First-principles data

Task: estimate the r2SCAN+D3(BJ) result for L12 La₃In.
Answer: DOS near EF (about ±0.2 eV) 1.371 states/eV per atom and Fermi velocity averaged over the Fermi surface 2.985 10⁵ m/s

Q: What does DFT-PBEsol give for PdNiGe2 [P21/m] (-2.25% uniaxial strain along [010], other dimensions held)?
A: The average nearest-neighbour interatomic distance is 2.375 Å, the min. Pd–1NN distance is 2.480 Å and the longest center-to-vertex distance in the Pd coordination polyhedron is 2.876 Å.

Q: What does DFT-PBE give for B2 MnAu (+1.5% isotropic strain within the (111) plane)?
A: The length of lattice vector a is 3.229 Å, the theoretical density is 12.43 g/cm^3, the average nearest-neighbour interatomic distance is 2.753 Å, the min. Mn–1NN distance is 2.753 Å, the longest center-to-vertex distance in the Mn coordination polyhedron is 2.810 Å and the out-of-plane strain normal to (111) is -0.804 %.
Experiment gives unstrained MnAu (β, CsCl type, Pm-3m) a = 3.255 Å.

Q: What does DFT-r2SCAN give for orthorhombic Ag₅CuSn₂ [#25]?
A: The length of lattice vector a is 4.719 Å, the b lattice parameter is 5.897 Å, the c lattice constant is 5.198 Å, the theoretical density is 9.647 g/cm^3 and the average nearest-neighbour interatomic distance is 2.887 Å.

Q: What does SevenNet-l3i5 (machine-learned potential) give for monoclinic CdGa₂O₄ (cadmium gallate) [#9]?
A: The average volume per atom is 14.0 Å³/atom.

Q: What does MACE-MPA-0 (machine-learned potential) give for tetragonal Sr₂PbNbO₆ [#123]?
A: The formation energy from the elements is -2.37 eV per atom.

Task: estimate the SCAN result for a sheet of ordered GaTe₀.₅Se₀.₂₅S₀.₂₅ (in-plane εxx = εyy = -1.2%) (remark: doubtful).
Answer: electron affinity χ 3.64 eV

Q: What does DFT-r2SCAN give for Si8CGe7 [C2] (-0.75% biaxial strain in the (001) plane)?
A: The calculated Eg (direct) is 0.592 eV.

Task: estimate the DFT-PBE result for rhombohedral Re₅Ni₁₀In₄Sb [#166].
Answer: net magnetization 0.38 Bohr magnetons per atom

Q: What does PBE+D3(BJ) give for trigonal ordered Zr₀.₅Ti₀.₅S₂ [#164] (+1% isotropic strain within the (0001) plane)?
A: The lowest optical phonon frequency at Γ (imaginary shown as negative) is 38.05 cm^-1.

Q: What does DFT-PBEsol give for monoclinic In₂AlSb₃ [#8] (Cm configuration, 39% heteroatomic pairs)?
A: The average volume per atom is 32.7 Å³/atom.

Task: estimate the DFT-PBEsol result for NbSiC2 [P63mc].
Answer: DOS near EF (about ±0.2 eV) 0.403 states/eV per atom, shear modulus (VRH average) 81.95 GPa, isotropic Young's modulus in the Voigt–Reuss–Hill (VRH) scheme 216.4 GPa, elastic stiffness c11 367.7 GPa, elastic stiffness c12 114.2 GPa and elastic stiffness c13 112.2 GPa

Q: What does BLYP give for tetragonal RuIrO₄ [#113] (+3% isotropic strain within the (110) plane)?
A: The DOS near EF (about ±0.4 eV) is 0.512 states/eV per atom.

Q: What does DFT-PBEsol give for SbAlPAs [R3m] (remark: doubtful: it includes the strain energy of another functional's geometry)?
A: The formation energy from the elements is -0.01 eV per atom.

Q: What does PBE+D3+SOC give for trigonal Mg₂PCl [#156] (remark: doubtful)?
A: The hole effective mass (harmonic mean over directions) is 0.464 m0.

Task: estimate the DFT-r2SCAN result for CdI2-type platinum diselenide (remark: doubtful).
Answer: Fermi velocity averaged over the Fermi surface 3.662 10⁵ m/s

Task: estimate the DFT-PBE result for orthorhombic lanthanum tantalate (+1.5% isotropic strain within the (001) plane).
Answer: calculated band gap Eg 3.21 eV

Q: What does PET-OMat-S (machine-learned potential) give for tetragonal CoPtNi [#107]?
A: The formation energy from the elements is -0.06 eV per atom.

Q: What does SevenNet-0 (machine-learned potential) give for Ba2CaPb3O9 [P-3m1]?
A: The formation energy from the elements is -1.65 eV per atom.

Task: estimate the DFT-HSE06 result for trigonal CuAsPCl [#156].
Answer: calculated Eg (direct) 1.292 eV

Q: What does DFT-PBEsol give for orthorhombic Fe₃Co₆InAl₂ [#71] (-1.2% isotropic strain within the (001) plane)?
A: The net magnetization is 1.24 Bohr magnetons per atom.

Q: What does PET-OMat-S (machine-learned potential) give for tetragonal GaAl₂As₃ [#119]?
A: The shear modulus (VRH average) is 39.66 GPa and the isotropic Young's modulus in the Voigt–Reuss–Hill (VRH) scheme is 98.68 GPa.

Task: estimate the DFT (LDA) result for orthorhombic MoSeO₆ [#31] (remark: doubtful).
Answer: DOS near EF (about ±0.4 eV) 0.182 states/eV per atom

Task: estimate the DFT-PBE result for hcp cadmium [#194] (-1% isotropic strain within the (0001) plane) (remark: doubtful).
Answer: DOS near EF (about ±0.2 eV) 0.252 states/eV per atom

Q: What does MACE-MPA-0 (machine-learned potential) give for cubic Sr₂HfGeO₆ [#225] (remark: without LO-TO splitting)?
A: The ω_max(Γ) is 778 cm^-1.

Q: What does HSE06@PBE give for a sheet of GeSb₂Se₄ (remark: doubtful)?
A: The electron affinity χ is 4.58 eV.

Task: estimate the MACE-MPA-0 (machine-learned potential) result for rhombohedral SnSi₄CGe₄ [#160].
Answer: average volume per atom 20.7 Å³/atom

Task: estimate the DFT-PBEsol result for rhombohedral Bi₂MnAlO₆ [#146].
Answer: net magnetization 0.40 Bohr magnetons per atom

Task: estimate the DFT-PBE result for tetragonal CuGaSi [#129] ((001) in-plane biaxial strain of -4.5%, no out-of-plane cell relaxation).
Answer: average nearest-neighbour interatomic distance 2.417 Å, min. Si–1NN distance 2.370 Å and longest center-to-vertex distance in the Si coordination polyhedron 2.510 Å

Task: estimate the DFT-PBE result for monoclinic Sc₂BN₃ [#12].
Answer: theoretical density 3.708 g/cm^3, average nearest-neighbour interatomic distance 1.772 Å, length of lattice vector a 16.61 Å, b lattice parameter 2.928 Å, c lattice constant 5.574 Å and β (conventional cell) 109.4 deg

Q: What does DFT-PBEsol give for Ta2O5 [Cmmm] (remark: without LO-TO splitting)?
A: The ω_max(Γ) is 855 cm^-1.

Q: What does DFT-PBEsol give for a sheet of VTe₂ (vanadium ditelluride) (using the MoTe₂ cell parameters)?
A: The lowest optical phonon frequency at Γ (imaginary shown as negative) is 89.04 cm^-1.